La3Ni2Sn7 (space group Cmmm) by DFT (r2SCAN) → states at the Fermi level per eV per atom of its element (La 5d) 0.36, states at the Fermi level per eV per atom of its element (La 4f) 0.091, states at the Fermi level per eV per atom of its element (Ni 3d) 0.32, states at the Fermi level per eV per atom of its element (Sn 5s) 0.049, states at the Fermi level per eV per atom of its element (Sn 5p) 0.23